DFT results

Q: What does DFT-r2SCAN give for paulmooreite (Pb2As2O5)?
A: The magnetic moment is 0.00 μB/atom.